Simulation summary

With r2SCAN meta-GGA, we obtain for tetragonal Ti-Au-In compound Ti2Au2In (space group P4/mbm) a mean Ti Bader volume of 11.0 Å³, a mean Au Bader volume of 23.8 Å³ and a mean In Bader volume of 22.1 Å³.

Calculations on beta-NH4CH2O2N with r²SCAN+rVV10 yield a mean C Bader volume of 3.8 Å³, a mean H Bader volume of 2.5 Å³, a mean O Bader volume of 16.1 Å³ and a mean N Bader volume of 16.1 Å³.

Calculations on Sr8CuZn2 (space group P-1) with r2SCAN meta-GGA yield a mean Sr Bader volume of 35.3 Å³, a mean Cu Bader volume of 69.0 Å³ and a mean Zn Bader volume of 68.7 Å³.

Calculations on monoclinic zirconium titanium copper nitride (Zr2Ti4Cu3N3) (space group C2/c) with r2SCAN meta-GGA yield a mean Zr Bader volume of 14.6 Å³, a mean Ti Bader volume of 9.5 Å³, a mean Cu Bader volume of 18.1 Å³ and a mean N Bader volume of 11.3 Å³.

Calculations on monoclinic cesium indium uranium telluride (CsInUTe3) (space group P21/m) with r²SCAN+rVV10 yield a mean Cs Bader volume of 39.6 Å³, a mean In Bader volume of 27.0 Å³, a mean U Bader volume of 23.3 Å³ and a mean Te Bader volume of 48.4 Å³.

With r2SCAN meta-GGA, we obtain for MgRu2Al3 (space group P4/mmm) a mean Mg Bader volume of 6.2 Å³, a mean Ru Bader volume of 25.5 Å³ and a mean Al Bader volume of 10.4 Å³.

With r2SCAN meta-GGA, we obtain for monoclinic Sc-Co-Zn compound Sc6CoZn3 (space group P21/m) a mean Sc Bader volume of 13.3 Å³, a mean Co Bader volume of 28.6 Å³ and a mean Zn Bader volume of 27.3 Å³.

With r2SCAN meta-GGA, we obtain for trigonal Y3SbP2 (space group P-3m1) a mean Y Bader volume of 15.6 Å³, a mean Sb Bader volume of 39.3 Å³ and a mean P Bader volume of 31.9 Å³.

With r2SCAN meta-GGA, we obtain for orthorhombic Sr-Zn-Sn compound Sr3Zn4Sn4 (space group Immm) a mean Sr Bader volume of 21.0 Å³, a mean Zn Bader volume of 22.0 Å³ and a mean Sn Bader volume of 35.0 Å³.

Calculations on triclinic sodium silver palladium chloride (Na2AgPdCl6) (space group P1) with r2SCAN meta-GGA yield a mean Na Bader volume of 9.7 Å³, a mean Ag Bader volume of 18.2 Å³, a mean Pd Bader volume of 14.5 Å³ and a mean Cl Bader volume of 29.8 Å³.

With r2SCAN meta-GGA, we obtain for tetragonal vanadium rhodium germanide (V5RhGe2) (space group P-4m2) a mean V Bader volume of 11.0 Å³, a mean Rh Bader volume of 17.6 Å³ and a mean Ge Bader volume of 16.7 Å³.

With r2SCAN meta-GGA, we obtain for orthorhombic Ti-Cr-Ga compound Ti8CrGa2 (space group Immm) a mean Ti Bader volume of 13.7 Å³, a mean Cr Bader volume of 21.6 Å³ and a mean Ga Bader volume of 24.4 Å³.

With r2SCAN meta-GGA, we obtain for orthorhombic titanium tin arsenide (Ti5Sn2As2) (space group Cmce) a mean Ti Bader volume of 11.7 Å³, a mean Sn Bader volume of 30.3 Å³ and a mean As Bader volume of 22.1 Å³.

Calculations on Y6Mg3Zn (space group P21/m) with r2SCAN meta-GGA yield a mean Y Bader volume of 25.4 Å³, a mean Mg Bader volume of 29.9 Å³ and a mean Zn Bader volume of 35.8 Å³.

With r²SCAN+rVV10, we obtain for monoclinic NdSBr (space group P21/c) a mean Nd Bader volume of 19.3 Å³, a mean S Bader volume of 29.2 Å³ and a mean Br Bader volume of 35.6 Å³.

Calculations on orthorhombic ruthenium zinc silicide (Ru2ZnSi) (space group Cmcm) with r2SCAN meta-GGA yield a mean Ru Bader volume of 15.5 Å³, a mean Zn Bader volume of 10.0 Å³ and a mean Si Bader volume of 10.2 Å³.

With r2SCAN meta-GGA, we obtain for ThCr2Si2 (space group I4/mmm) a mean Th Bader volume of 22.2 Å³, a mean Cr Bader volume of 13.4 Å³ and a mean Si Bader volume of 20.3 Å³.

Calculations on tetragonal Ti-Ir-In compound Ti2Ir3In (space group P4/mmm) with r2SCAN meta-GGA yield a mean Ti Bader volume of 8.7 Å³, a mean Ir Bader volume of 20.4 Å³ and a mean In Bader volume of 14.9 Å³.

With r²SCAN+rVV10, we obtain for RbNaZrTe3 (space group C2/c) a mean Rb Bader volume of 31.4 Å³, a mean Na Bader volume of 10.5 Å³, a mean Zr Bader volume of 16.8 Å³ and a mean Te Bader volume of 54.3 Å³.

With r2SCAN meta-GGA, we obtain for trigonal holmium oxide (Ho2O3) (space group P-3m1) a mean Ho Bader volume of 13.0 Å³ and a mean O Bader volume of 13.3 Å³.

Calculations on orthorhombic Nb3O7Cl (space group Pnma) with r2SCAN meta-GGA yield a mean Nb Bader volume of 9.6 Å³, a mean O Bader volume of 15.2 Å³ and a mean Cl Bader volume of 27.0 Å³.

Calculations on Ni4Rh7Ir (space group P-1) with r2SCAN meta-GGA yield a mean Ni Bader volume of 10.5 Å³, a mean Rh Bader volume of 14.0 Å³ and a mean Ir Bader volume of 15.2 Å³.

Calculations on cubic Hf-Co-Ni compound HfCo4Ni (space group F-43m) with r2SCAN meta-GGA yield a mean Hf Bader volume of 12.7 Å³, a mean Co Bader volume of 12.1 Å³ and a mean Ni Bader volume of 13.2 Å³.

With r2SCAN meta-GGA, we obtain for rhombohedral Sr-Ca-Pd compound Sr2CaPd9 (space group R-3m) a mean Sr Bader volume of 17.4 Å³, a mean Ca Bader volume of 14.2 Å³ and a mean Pd Bader volume of 19.9 Å³.

With r2SCAN meta-GGA, we obtain for rhombohedral potassium plutonium nitride (KPuN2) (space group R-3m) a mean K Bader volume of 19.4 Å³, a mean Pu Bader volume of 16.6 Å³ and a mean N Bader volume of 15.8 Å³.

Calculations on monoclinic sodium niobium oxide (Na2Nb4O11) (space group Cc) with r2SCAN meta-GGA yield a mean Na Bader volume of 9.3 Å³, a mean Nb Bader volume of 8.9 Å³ and a mean O Bader volume of 13.9 Å³.

With r²SCAN+rVV10, we obtain for Cs2SiS3 (space group C2/m) a mean Cs Bader volume of 38.7 Å³, a mean Si Bader volume of 6.0 Å³ and a mean S Bader volume of 36.8 Å³.

Calculations on hexagonal iron tantalum sulfide (FeTa3S6) (space group P6322) with r2SCAN meta-GGA yield a mean Fe Bader volume of 10.6 Å³, a mean Ta Bader volume of 13.0 Å³ and a mean S Bader volume of 21.3 Å³.

Calculations on rhombohedral Li3CmTe3 (space group R-3) with r²SCAN+rVV10 yield a mean Li Bader volume of 4.0 Å³, a ⟨V_Bader⟩(Cm) of 22.0 Å³ and a mean Te Bader volume of 53.7 Å³.

Calculations on cubic rubidium sodium manganese bromide (Rb4NaMn3Br12) (space group Im-3m) with r²SCAN+U+rVV10 yield a mean Rb Bader volume of 29.8 Å³, a mean Na Bader volume of 8.6 Å³, a mean Mn Bader volume of 11.4 Å³ and a mean Br Bader volume of 37.3 Å³.

With r2SCAN meta-GGA, we obtain for Ca3NiSn4 (space group Pmmn) a mean Ca Bader volume of 15.7 Å³, a mean Ni Bader volume of 19.8 Å³ and a mean Sn Bader volume of 35.6 Å³.

With r2SCAN meta-GGA, we obtain for tetragonal Ca-Nb-Pd compound Ca3NbPd12 (space group P4/mmm) a mean Ca Bader volume of 11.3 Å³, a mean Nb Bader volume of 12.7 Å³ and a mean Pd Bader volume of 18.2 Å³.